Calculated properties

At the r²SCAN-D4/SMD//B3LYP-D4 level, Ge–H bond cleavage in the germanium cluster model Ge(GeH$_3$)(OH)$_2$-H by HF$_2$⁻ in aqueous solution (3 extra explicit H2O, [etchant] = 1 M, associative pathway) (remark: this method missed its lab check; ωB97M-V's barriers for Ge and SiGe are far above those from measured etch rates) shows a Gibbs free energy barrier at 25 °C (largest rise from the reactants or any preceding minimum) of 91.7 kJ/mol and a log10 of the pseudo-first-order Eyring rate constant per bond in s⁻¹ at 25 °C and 1 mol/L etchant of -3.3.
According to ωB97M-V/C-PCM//B3LYP-D4, Si-Si scission by NH$_2$O⁻(aq) (Si model cluster: Si(SiH$_3$)(OH)$_2$-SiH$_3$) (3 extra explicit H2O, [etchant] = 1 M, associative pathway) (remark: this method missed its lab check) has a Gibbs free energy barrier at 25 °C (largest rise from the reactants or any preceding minimum) of 39.5 kJ/mol and a log10 of the pseudo-first-order Eyring rate constant per bond in s⁻¹ at 25 °C and 1 mol/L etchant of 5.9.
At the PBE0-D3(BJ)/SMD//B3LYP-D4 level, the aqueous cleavage of the Si-O bond of Si(OH)3-OSi(OH)3 (a cluster model of SiO2) by water (helped by acetic acid) (3 additional explicit waters, etchant concentration 1 mol/L, associative mechanism, alternative to the lowest-energy path located) (remark: this method missed its lab check) shows a Gibbs free energy barrier at 25 °C (largest rise from the reactants or any preceding minimum) of 83.7 kJ/mol.
According to LC-ωPBE-D3(BJ)/SMD//B3LYP-D4, H$_2$SO$_4$-mediated Si–O bond scission in the SiO$_2$ model cluster Si(OH)$_2$F-OSi(OH)$_3$ in water (associative mechanism, 3 additional explicit waters, preformed etchant complex at 1 mol/L) (remark: this method missed its lab check) has a Gibbs free energy barrier at 25 °C (largest rise from the reactants or any preceding minimum) of 73.3 kJ/mol and a log10 of the per-bond transition state theory rate in s⁻¹ at 25 °C with 1 M preformed etchant complex of 0.0.
According to ωB97M-V/C-PCM//B3LYP-D4, the aqueous oxidation of the Si-Si bond of Si(SiH3)(SnH3)(OH)-SiH3 (a cluster model of SiGeSn) by H2O2 (3 further explicit waters, etchant at 1 mol/L, one-step oxidation) (remark: this method missed its lab check; a lower path may exist; probably too high, as this functional overestimates saddles with a long O-O bond) has a Gibbs free energy barrier at 25 °C (largest rise from the reactants or any preceding minimum) of 142.9 kJ/mol and a log10 of the pseudo-first-order Eyring rate constant per bond in s⁻¹ at 25 °C and 1 mol/L etchant of -12.2.
According to PBE0-D3(BJ)/SMD//B3LYP-D4, the Ge–H bond-breaking reaction of GeH$_3$-H with water in the aqueous phase (adduct-free direct route in pure H₂O, 3 explicit waters in addition to the reactants) (remark: this method missed its lab check; ωB97M-V's barriers for Ge and SiGe are far above those from measured etch rates) has a Gibbs free energy barrier at 25 °C (largest rise from the reactants or any preceding minimum) of 175.0 kJ/mol and a log₁₀(k$_{TST}$/s⁻¹) per bond (pure H₂O, 25 °C) of -17.9.
According to ωB97M-V/C-PCM//B3LYP-D4, the aqueous cleavage of the B-O bond of B(OH)2-OB(OH)2 (a cluster model of B2O3) by water (3 further explicit waters, in pure water, an alternative to the lowest path found, associative path) (remark: this method missed its lab check) has a Gibbs free energy barrier at 25 °C (largest rise from the reactants or any preceding minimum) of 59.7 kJ/mol.
At the PBE0-D3(BJ)/SMD//B3LYP-D4 level, the aqueous cleavage of the Si-O bond of Si(NH2)2(OH)-OSiH3 (a cluster model of silicon oxynitride) by F⁻ (3 further explicit waters, etchant at 1 mol/L, associative path) (remark: this method missed its lab check) shows a Gibbs free energy barrier at 25 °C (largest rise from the reactants or any preceding minimum) of 66.5 kJ/mol and a log10 of the pseudo-first-order Eyring rate constant per bond in s⁻¹ at 25 °C and 1 mol/L etchant of 1.1.
According to r²SCAN-D4/SMD//B3LYP-D4, Ge–Si bond cleavage in GeH(SiH$_3$)F-SiH$_3$ (a cluster model of SiGe) by HF$_2$⁻ in aqueous solution (3 extra explicit H2O, [etchant] = 1 M, associative pathway) (remark: this method missed its lab check; rough, as its top isn't a saddle; ωB97M-V's barriers for Ge and SiGe are far above those from measured etch rates) has a Gibbs free energy barrier at 25 °C (largest rise from the reactants or any preceding minimum) of 142.7 kJ/mol and a log10 of the pseudo-first-order Eyring rate constant per bond in s⁻¹ at 25 °C and 1 mol/L etchant of -12.2.
At the LC-ωPBE-D3(BJ)/SMD//B3LYP-D4 level, V–O bond cleavage in VO(OH)$_2$-OVO(OH)$_2$ (a cluster model of V$_2$O$_5$) by OH⁻ in aqueous solution (hydrolytic pathway, 1 M etchant, 3 added explicit waters) (remark: this method missed its lab check; the metal has fewer neighbors than in many solids, so may react far more easily than its film; the metal may hold too few waters; ωB97M-V's barriers on metals are below measured ones; forms with a further bridge, which can be much lower, were left out) shows a Gibbs free energy barrier at 25 °C (largest rise from the reactants or any preceding minimum) of 39.5 kJ/mol and a log10 of the pseudo-first-order Eyring rate constant per bond in s⁻¹ at 25 °C and 1 mol/L etchant of 5.9.
At the r²SCAN-D4/SMD//B3LYP-D4 level, HF-mediated Si–O bond scission in the SiO$_2$ model cluster Si(OSiH$_3$)(OH)$_2$-OSiH$_3$ in water (1 further explicit water, etchant at 1 mol/L, an alternative to the lowest path found, associative path) (remark: this method missed its lab check) shows a Gibbs free energy barrier at 25 °C (largest rise from the reactants or any preceding minimum) of 75.4 kJ/mol.
At the DLPNO-CCSD(T)/CBS//B3LYP-D4 plus ωB97M-V/SMD solvation level, B–O bond scission by F⁻(aq) in the BF$_2$–OSi(OH)$_3$ cluster model of borosilicate glass (3 extra explicit H2O, [etchant] = 1 M, associative pathway) (remark: this method missed its lab check; a lower path may exist) shows an activation free energy at 25 °C (largest rise from the reactants or any earlier minimum, on or off the pathway) of 137.5 kJ/mol and a log10 of the pseudo-first-order Eyring rate constant per bond in s⁻¹ at 25 °C and 1 mol/L etchant of -11.3.
At the DLPNO-CCSD(T)/CBS//B3LYP-D4 plus ωB97M-V/SMD solvation level, the Ge(SiH$_3$)(OH)$_2$-SiH$_3$ + H$_2$O$_2$ reaction in water (Ge–Si bond oxidation, cluster model of SiGe) (microsolvated by 3 additional H2O, c(etchant) = 1 mol/L, oxidation in multiple steps) (remark: this method missed its lab check; ωB97M-V's barriers for Ge and SiGe are far above those from measured etch rates) shows a Gibbs free energy barrier at 25 °C (largest rise from the reactants or any preceding minimum) of 98.0 kJ/mol and a log10 of the pseudo-first-order Eyring rate constant per bond in s⁻¹ at 25 °C and 1 mol/L etchant of -4.4.
According to PBE0-D3(BJ)/SMD//B3LYP-D4, the aqueous cleavage of the Si-O bond of SiF3-OB(OH)2 (a cluster model of borosilicate glass) by OH⁻ (3 further explicit waters, etchant at 1 mol/L, associative path) (remark: this method missed its lab check) has a Gibbs free energy barrier at 25 °C (largest rise from the reactants or any preceding minimum) of 60.8 kJ/mol and a log10 of the pseudo-first-order Eyring rate constant per bond in s⁻¹ at 25 °C and 1 mol/L etchant of 2.1.
At the DLPNO-CCSD(T)/CBS//B3LYP-D4 plus ωB97M-V/SMD solvation level, Si–O bond cleavage in Si(OSiH$_3$)$_2$(OH)-OSiH$_3$ (a cluster model of SiO$_2$) by F⁻ in aqueous solution (3 extra explicit H2O, [etchant] = 1 M, associative pathway) (remark: this method missed its lab check) shows a Gibbs free energy barrier at 25 °C (largest rise from the reactants or any preceding minimum) of 82.0 kJ/mol and a log10 of the pseudo-first-order Eyring rate constant per bond in s⁻¹ at 25 °C and 1 mol/L etchant of -1.6.
According to PBE0-D3(BJ)/SMD//B3LYP-D4, the oxidative attack of aqueous HO$_2$⁻ on the Si–Ge bond of the SiH$_2$(OH)–GeH$_3$ cluster model of SiGe (microsolvated by 3 additional H2O, c(etchant) = 1 mol/L, oxidation in multiple steps) (remark: this method missed its lab check; ωB97M-V's barriers for Ge and SiGe are far above those from measured etch rates) has a Gibbs free energy barrier at 25 °C (largest rise from the reactants or any preceding minimum) of 40.9 kJ/mol and a log10 of the pseudo-first-order Eyring rate constant per bond in s⁻¹ at 25 °C and 1 mol/L etchant of 5.6.